Simulation summary

| Compound | System | Functional | Remark | Result |
|---|---|---|---|---|
| NH2/NH-terminated amorphous Si3N4 (4.3 NH2/nm², 4.3 NH/nm²) | reaction Mo(CO)6 → MoC6O6(NH2)* (in which the surface's Si-N bond parts, with what it took from the surface in brackets) at a full inhibitor layer of benzenethiol (bound by PhSH + NH2* → C6H5S* + NH3; 3.4 per nm²), less one molecule per cell,, supercell area 1.16 nm², p_gas = 10 Pa | transition-state theory on optB88-vdW//r2SCAN+rVV10 | not checked against measurements; its edge-sharing tetrahedra may be unusually reactive; one patch of a glass that a learned potential made; the product can fall back, so it assumes a further step that takes 1 s; the slab has a lower form; with estimated vibrations | log10 of the net turnover frequency in s⁻¹ at 150 °C, neglecting competing reactions -12.6; log10 of the net turnover frequency in s⁻¹ at 250 °C, neglecting competing reactions -10.3; log10 of the net turnover frequency in s⁻¹ at 350 °C, neglecting competing reactions -9.9 |
| amorphous oxide with a metal composition of In:Ga:Zn = 5:1:6 | Zn atom (bonded to 4 O; 3.35 Å from the defect) at an O vacancy holding one H (charge +1; as H on metal; the missing O was bonded to 1 In, 1 Ga and 1 Zn; nearest metals Zn at 1.8 Å, Ga at 2.0 Å, In at 2.7 Å, Zn at 3.3 Å and Zn at 3.4 Å) | r2SCAN | not checked against measurements; a learned potential made the glass; without the cell's charged background, about 0.2 eV higher per unit of positive charge; with the core hole its sign may differ | ΔEB(Zn 1s, initial state) with respect to the pristine-film Zn average -0.14 eV; Zn 1s binding energy shift in the initial-state approximation, relative to the same atom without the defect -0.25 eV |
| CuCl adspecies on the Al termination of CuAl2(001) (theta phase) | - | detailed balance with unit sticking on RPBE//rev-vdW-DF2 | the same calculation in rev-vdW-DF2 missed its lab check on binding energies; some starts fell apart, so it may be short-lived | log10 of the desorption rate constant in s⁻¹ at 200 °C -12.4; log10 of the desorption rate constant in s⁻¹ at 300 °C -7.5; log10 of the desorption rate constant in s⁻¹ at 400 °C -4.0 |
| the reaction Hf(NH2)I2* → HfI2* + NH2* on Hf/N-terminated HfN(100) | - | rev-vdW-DF2 | this method missed its lab check | Ea from the adsorbed reactant 1.10 eV |
| amorphous oxide with a metal composition of In:Ga:Zn = 2:1:1 | O atom (bonded to 1 In and 2 Zn at 1.89 to 2.07 Å), undefected host, quenched structure no. 7 | r2SCAN with semicore states | such values missed their lab check; a learned potential made the glass | ¹⁷O quadrupolar coupling constant C_Q 2.75 MHz |
| elementary step Rh(CH2CHCH)* + * → Rh* + CH2CHCH* on Rh(211) | - | r2SCAN+rVV10//rev-vdW-DF2 | this method puts whole depositions too far uphill; the slab's lower magnetic state isn't used | energy change of the surface reaction, each species adsorbed on its own 0.14 eV |
| clean AlN(11-20) surface | reaction Mg (adatom) + Al (top layer) → Mg (top layer) + Al (adatom) (an adatom's exchange into the top layer), 1.07 nm² surface cell | ωB97M-V//r2SCAN+rVV10 | not checked against measurements | ΔE‡ 1.74 eV; activation energy for the back reaction 1.20 eV |
| a free-standing (011) film of 7 cation layers cut from monoclinic (P21/c) ZrO2 | bare | r2SCAN+rVV10 | not checked against measurements | average cation Bader charge in cation layer 7 (counted from the surface with the higher vacuum level) 2.60 e |